Simulation summary

Compound, Symmetry, Case, Method, Remark, Electron effective mass [m_e]
C6H10S2, P21/c, -, DFT-LDA, doubtful, 0.83
HfSn3O8, P2, at 3 GPa, r2SCAN meta-GGA, -, 0.31
C2H6N10O2, P-1, "+2% biaxial strain in the (001) plane, other dimensions held", rVV10, doubtful, 5.28
Pb2TiSnO6, Pmm2, -, LDA+U, -, 0.59
Cu2TiCl6, R3, -, rev-vdW-DF2, doubtful, 3.46
SrPdO3, P63/mmc, -, HSE06 hybrid DFT, -, 0.91
C8H8O2Se2, P-1, on the lattice of C8H8O2S2, r2SCAN meta-GGA, -, 1.95
Sc2Ge2O7, C2/c, -, DFT-LDA, -, 0.56